Calculated properties

compound; space group; functional; remark; formation enthalpy [eV per atom]
Ti2SnAsTe2; P-4m2; HSE06+D3(BJ); -; -0.7
CsLiH4N2; Pm; rMS-RPBEl; doubtful: it includes the strain energy of another functional's geometry; -0.2